Calculations on the band of the bend of OH bonded to Si (mixed with the Si-O stretch of OH bonded to Si; motion of the slab's own bonds; the 2nd highest in wavenumber of 3 such; one mode per cell) at the reacting site before the step Ge-O-H* + Hf(NMe2)4 → Ge-O-Hf(NMe2)3* + HNMe2 (earlier: GeCl4 binds at O-H and loses Cl as HCl, then H2O replaces the grafted group's Cl with OH, releasing HCl (three times)) on α-cristobalite SiO2(101) with a single-silanol density of 4.9 nm⁻² (simulation cell of 1.6 nm²) with r2SCAN+rVV10 (remark: such values missed their lab check in r2SCAN+rVV10) yield a harmonic vibrational wavenumber ν̃ of 1004 cm^-1.